DFT results

| compound | symmetry | theory | result |
|---|---|---|---|
| C20H8Se2 | P21/c | rVV10 | mean electron mass 4.78 electron masses |
| Sn2GeSi | R3m | BEEF-vdW | density of states within about 0.2 eV of the Fermi level 0.100 states/eV per atom |